Crystal & Symmetry & Method & Formation enthalpy [eV atom⁻¹] \\
\hline
Zn3Hf5 & P4/mmm & PET-OMat-S (machine-learned potential) & -0.19 \\
CrTa2TiN4 & R3m & PET-OMat-S (machine-learned potential) & -1.02 \\
NiRuVSi3 & Pmm2 & MACE-MPA-0 (machine-learned potential) & -0.33 \\
Sc3YLi4Te8 & C2/m & HSE & -1.39 \\